Simulation summary

r2SCAN predicts that a B–S defect pair (B_{Si}–S_{C}) in 4H-silicon carbide (P6_3mc, hexagonal) (4H, q = 0, point group C3v) has a mean distance from B to 3 C neighbours (for the defect's B) of 1.694 Å and a net spin moment of 1 μB.